## ScNbCN in P-6m2, 2 + 2 superlattice
r2SCAN results
calculated electronic band gap: 0.00 eV

## ordered Zr0.5Ti0.5O2 in Pmmm, no. 47, 1 + 1 superlattice
HSE06 results
theoretical density: 4.857 g cm⁻³
mean nearest-neighbor separation: 1.999 angstrom
unit-cell parameter a: 3.109 angstrom
b: 6.663 angstrom
c-axis lattice parameter: 6.702 angstrom
mean Ti–neighbor distance (6 nearest neighbors): 2.002 angstrom
experiment: Zr0.5Ti0.5O2 (orthorhombic, Pbcn): density = 5.06 g/cm³

## MgZnSi in P42/mmc, 1 + 1 superlattice
PET-OMat-S (machine-learned potential) results
bulk modulus B: 56 GPa

## Ag2ScInS4 in P2221, 2 + 2 superlattice
PBE0 results
calculated electronic band gap: 3.07 eV

## Pd2AlSn in Pmc21, no. 26, 1 + 1 superlattice
MACE-MPA-0 (machine-learned potential) results
θD^el: 252.4 K

## NbMoNi6 in P-3m1, no. 164, 2 + 2 superlattice
r2SCAN+rVV10 results
calculated electronic band gap: 0.00 eV

## InCrFBrCl in Pmmm, 1 + 1 superlattice
vdW-DF2 results
remark: doubtful: it includes the strain energy of another functional's geometry
E_form: -1.61 eV atom⁻¹

## ZnCdC2N4 in R-3m, 1 + 1 superlattice
LDA results
electron band mass: 0.70 m₀

## Ca2Ni3CuSi2 in P3m1
PBEsol results
elastic tensor component C33: 116.8 GPa
elastic tensor component C44: 23.30 GPa
Poisson's ratio (Voigt–Reuss–Hill average): 0.276
longitudinal sound speed in the polycrystalline material: 5.541 km s⁻¹
polycrystalline shear wave velocity: 3.081 km s⁻¹
θD^el: 399.8 K

## MoSe2F in R-3m, no. 166
PBEsol+DMFT results
max. long-lived d moment (PM state): 0.127 μ_B
maximum instantaneous local moment of a d shell: 1.806 μ_B
mass enhancement m*/m: 1.096

## ZnCrN2 in P63mc
PBEsol+DMFT results
max. long-lived d moment (PM state): 0.105 μ_B
maximum instantaneous local moment of a d shell: 1.836 μ_B

## CsKTlGaPb2 in Pmm2, no. 25, 1 + 1 superlattice
PET-OMat-S (machine-learned potential) results
θD^el: 102.7 K

## Mg2Ag2AsP in P4mm, no. 99, 3 + 3 superlattice
HSE06 results
volume: 18.4 Å3/atom

## Ga4TeSeS2 in P3m1, 3 + 3 superlattice
rev-vdW-DF2 results
volume: 24.8 Å3/atom

## tin monoxide in Pbcm, no. 57
HSE06 results
calculated electronic band gap: 2.29 eV
experiment: SnO (P4/nmm): band gap = 0.7 eV (indirect, approximate)

## LiHg2InSe2S2 in P-4, no. 81, 2 + 2 superlattice
rSCAN results
volume: 26.0 Å3/atom

## CdZr3 in I4/mmm, no. 139
MS1 results
density of electronic states g(E) within roughly 0.4 eV on either side of the Fermi level: 0.954 states/eV per atom

## IrGaSi in P2/m, no. 10, 1 + 1 superlattice
r2SCAN results
theoretical density: 10.69 g cm⁻³
mean nearest-neighbor separation: 2.471 angstrom
unit-cell parameter a: 7.492 angstrom
b: 3.072 angstrom
c-axis lattice parameter: 8.487 angstrom
angle β between the conventional lattice vectors a and c: 112.7 °

## Gd2MoO2 in I4/mmm
rMS-RPBEl results
volume: 19.9 Å3/atom

## LiMgYAg in Pmm2, no. 25, 2 + 2 superlattice
PET-OMAD-S (machine-learned potential) results
Hill-averaged shear modulus GH: 12.03 GPa
E_Hill: 33.20 GPa
Poisson's ratio (Voigt–Reuss–Hill average): 0.380
longitudinal sound speed in the polycrystalline material: 3.712 km s⁻¹
polycrystalline shear wave velocity: 1.631 km s⁻¹
θD^el: 198.9 K

## β-Sn in I41/amd
r2SCAN results
remark: doubtful: the k-mesh, or the interpolation on it, may be too coarse
unit-cell parameter a: 5.875 angstrom
c-axis lattice parameter: 3.195 angstrom
experiment: a = 5.82, c = 3.18 Å (tetragonal, 293 K)

## Al2SeSBrCl in Pm, no. 6, 2 + 2 superlattice
HSE06+D3 results
theoretical density: 2.975 g cm⁻³
mean nearest-neighbor separation: 2.224 angstrom
unit-cell parameter a: 6.435 angstrom
b: 3.718 angstrom
c-axis lattice parameter: 26.16 angstrom
angle β between the conventional lattice vectors a and c: 90.01 °

## Zr2Ta2SeSTe6 in P3m1, no. 156, 2 + 2 superlattice
rev-vdW-DF2 results
volume: 26.7 Å3/atom

## Hf2Sc2IrNi2Zn in R-3m, no. 166, 2 + 2 superlattice
MACE-MPA-0 (machine-learned potential) results
volume: 17.1 Å3/atom